Calculated properties

Crystal & Symmetry & Case & Method & Remark & Result \\
\hline
otherwise H-covered diamond(111) & - & reaction SiH3* → SiH2* + H* (decomposition of an adsorbed fragment; the group's H moves to a surface C atom that is two bonds from its site) at two neighbouring top atoms (C-SiH3 and bare C), cell area 0.88 nm² & rev-vdW-DF2//r2SCAN+rVV10 & r2SCAN+rVV10 missed its lab check on barriers & activation barrier 0.39 eV; reverse barrier 0.86 eV \\
gaseous GeCl2(NMe2) & - & name: dichloro(dimethylamido)germanium & binary-encounter-Bethe (BEB) theory on G0W0 levels//ωB97X-D3(BJ) & not checked against measurements & electron energy at the peak of the ionization cross section 68 eV \\
HfZrO4 & Pc & Sc on Hf's site, polar orthorhombic phase, Hf and Zr in alternate (001) planes, charge +1, spin 1, about C1 symmetry, nucleus: O with 2 Hf at 2.02 to 2.23 Å and 1 Zr at 2.17 Å, 2.56 Å from the atom with the most spin & PBEsol on HSE06 geometries & a lower, rearranged state exists & isotropic ¹⁷O hyperfine coupling a -5.04 MHz; axial ¹⁷O hyperfine coupling b (A∥ = a + 2b) -10.2 MHz; quadrupole coupling eQVzz/h of ¹⁷O 1.81 MHz; net spin on the atom (in its Voronoi cell) 0.132 electrons \\
hydroxylated α-Al2O3(0001), with 5.1 terminal OH and 5.1 bridging OH per nm² & - & reaction O-H* + GaMe3 → O-GaMe2* + CH4 (first ligand exchange), 1.37 nm² cell & transition-state theory on r2SCAN+rVV10 & this method missed its lab check on barriers & log10 of the rate of crossing the barrier in s⁻¹ (from the gas at 1 Torr, per free site, 100 °C) 2.8; log10 of the rate of crossing the barrier in s⁻¹ (from the gas at 1 Torr, per free site, 200 °C) 2.0; log10 of the rate of crossing the barrier in s⁻¹ (from the gas at 1 Torr, per free site, 300 °C) 1.5; log10 of the rate of crossing the barrier in s⁻¹ (from the gas at 1 Torr, per free site, 400 °C) 1.2; log10 of the rate constant of crossing the barrier in s⁻¹ (from the adsorbed state, 100 °C) 3.6; log10 of the rate constant of crossing the barrier in s⁻¹ (from the adsorbed state, 200 °C) 5.4 \\
ZnO(10-10) (wurtzite, clean surface) & - & surface Zn atom (bonded to 3 O, and to Cl of the adsorbate; 0.2 Å below the adsorbate-free surface's top heavy atom; one of 2 alike) beside reacted BCl3 (split into BCl2 (on O and Zn) and Cl (on Zn)), surface coverage 0.75 nm⁻² & r2SCAN ΔSCF on r2SCAN+rVV10 geometries & its lab check passed, but had no case like this; its calibration, in a metal, may not carry over; other products may be lower & core-level Zn 2p3/2 binding energy (from the vacuum level of the adsorbate-free surface, calibrated to one measured line) 1026.78 eV \\
TiTaN2 & I41/amd & In migration by the vacancy mechanism, an ordered alloy, on N's site, paired with a vacancy of N & r2SCAN meta-GGA & - & Bader charge of In (in the lowest state) -0.93 e; magnetic moment of In (in the lowest state) 0 μB; relaxation volume (in the lowest state) 17.9 Å³; shortest In-Ti distance (in the lowest state) 2.36 Å; shortest In-Ta distance (in the lowest state) 2.54 Å; shortest In-N distance (in the lowest state) 2.87 Å \\
F-decorated V_N near the interface between Al2SiO5 and GaN(0001) & - & distance from interface 2 0.8 Å, within GaN, (000-1) N-face in contact with Al2SiO5 & TASK & one site in one model; includes a wider rearrangement of the stack; its depth differs with its charge; the same calculation in HSE06 missed its lab check & transition level above valence band of GaN (+2/0) 2.10 eV \\
elemental ruthenium (Ru) & No. 194 & (0001) cleavage with Se replacing Ru atoms at the fracture plane, 1 Se per 4 primitive in-plane unit cells (planar density 3.95 × 10¹⁴ cm⁻²), electrically neutral cell, fracture plane between layers initially 2.13 Å apart & RPBE on rescaled r2SCAN geometries & not checked against measurements & relaxed work of separation (both faces together) 3.19 J/m² \\